compound & symmetry & case & method & remark & result \\
\hline
Ni15Sn4Sb & P4/mmm & Zn_Ni (site 5 of 6), 3.33% Zn & r²SCAN & doubtful: the average over energy may be far from the value at the Fermi level itself, and can even change the other way & electronic density of states near the Fermi level (within about 0.4 eV) 0.616 states/eV per atom \\
Cd2HgS2Se & Imm2 & (010) surface, 4.2 Å film & HSEsol & - & E_vac − E_CBM 3.7 eV \\
ZrTi3Au4 & P4mm & Nb substituting for Zr, 1 in 4 & HSE & - & electronic density of states near the Fermi level (within about 0.4 eV) 0.384 states/eV per atom \\
WPd8 & I4/mmm & (100) surface, 8.2 Å film & r²SCAN & - & E_vac − E_F 4.8 eV \\
CoPt2Ni9 & P-3m1 & - & r2SCAN+rVV10 & - & net magnetic moment μ 0.8 μB per atom \\
Ti8In & I4/mmm & (100) surface, 8.9 Å film & r2SCAN+D3(BJ)-ATM & - & E_vac − E_F 3.2 eV \\
Hf2Zr2Nb3N7 & C2/m & (100) surface, 9.9 Å film & GGA-PBEsol & doubtful & electronic density of states near the Fermi level (within about 0.2 eV) 0.446 states/eV per atom \\
MoSiC2 & R3m & (11-20) surface, 4.6 Å film & GGA-PBEsol & - & specific surface energy 2.1 J m⁻² \\
RuWO5 & Pmma & (110) surface, 4.0 Å film & GGA-PBEsol & - & E_vac − E_F 5.3 eV \\
L12 Ni3Sn & Pm-3m & Ge substituting for Ni, 1 in 24 & LDA & doubtful: it includes the strain energy of another functional's geometry & ΔE_sub 0.9 eV \\
BaMg2AgGa & I4mm & (100) surface, 9.3 Å film & vdW-DF2 & - & electronic density of states near the Fermi level (within about 0.2 eV) 0.814 states/eV per atom \\
potassium chromite & C2/m & Pt_Cr, 1 in 8 & GGA-PBEsol & doubtful: the run may have ended in a false, metastable or unconverged electronic or spin state & total spin moment m_s of the cell 2.001 Bohr magnetons \\
orthorhombic SiAs2 & Pbam & sheet, 3 layers & LDA & - & E_vac − E_CBM 4.0 eV \\
delta′-niobium mononitride & - & Ge_Nb, 1 in 18 & GGA-PBEsol & - & electronic density of states near the Fermi level (within about 0.4 eV) 0.263 states/eV per atom \\
ZnIn2VO6 & P1 & neutral vanadium antisite on the In site (site 1 of 2), 30-atom cell & r²SCAN & - & total spin moment m_s of the cell 5 Bohr magnetons; highest spin moment of any atom 1.461 Bohr magnetons \\
ordered Sr2PtCd3Al2.5Ga1.5 & Fmm2 & - & GGA-PBEsol & - & heat of formation -0.4 eV atom⁻¹ \\